Simulation summary

* InGaZnO$_{4}$ (space group R3m) doped with 1.4×10²¹ cm⁻³ I on 2.78% of the O sites, crystal with Ga and Zn in separate layers, periodic array of neutral dopants, site beside 1 Ga and 3 Zn, at the undoped r2SCAN lattice, no spin-orbit coupling: HSE06 on r²SCAN geometries (remark: not checked against measurements) height of the Fermi level above the conduction band bottom in the undoped crystal with the same free-electron density and a uniform neutralising background 1.374 eV
* amorphous ternary oxide containing indium and gallium in a mole ratio of 1 to 5, O atom (bonded to 1 In and 2 Ga; 2.44 Å from the defect) at an O vacancy with one H 3.0 Å away (charge -1; as H on metal; the missing O was bonded to 3 Ga; the metals nearest to the vacant site are Ga at 1.4 Å, Ga at 1.7 Å, Ga at 2.2 Å, Ga at 3.5 Å and Ga at 3.5 Å): LAK on r²SCAN geometries (remark: such values missed their lab check; a learned potential made the glass; metals trap two of the electrons, and in HSE06 such forms are almost never as stable as charge +1; includes a lasting rearrangement of the glass) ¹⁷O quadrupolar coupling constant C_Q 4.34 MHz